Calculated properties

NiAgCu₂In₈ in C222, No. 21 by r2SCAN → density of states within about 0.4 eV of the Fermi level 0.379 states/eV per atom
tetragonal YSi₂, substitutional Al impurity at the Si site (AlSi), 1 out of 20 by LDA → density of states within about 0.4 eV of the Fermi level 0.439 states/eV per atom
V₄SnC₂Se in P6̄m2, No. 187, substitutional Si impurity at the C site (Si_C), 1 out of 8 by r2SCAN → density of states within about 0.4 eV of the Fermi level 0.666 states/eV per atom
LaTi₂FeO₆ in R3, No. 146, neutral Fe-on-La antisite (FeLa), 40 atoms per supercell by BEEF-vdW → density of states within about 0.4 eV of the Fermi level 0.467 states/eV per atom, spin polarisation near the Fermi level -80.85 %, net spin moment of the cell 17 μB, largest spin moment on one atom 3.545 μB